Simulation summary

Ni4CoFe2(110) surface [I4/mmm], t_film = 8.7 Å / GGA-PBEsol / magnetic moment per atom 1.36 μ_B/atom
Ni2Pt5Co2Fe(110) surface [P2/m], t_film = 9.2 Å / HSE / magnetic moment per atom 1.21 μ_B/atom